DFT results

TiNbRe2 [Fm-3m, cubic] / DFT-r2SCAN / D_calc: 13.65 g cm⁻³ / energy above the convex hull of competing phases: -13 meV per atom / E_coh per atom: 6.99 eV/atom / total DOS at the Fermi energy: 0.49 per eV per atom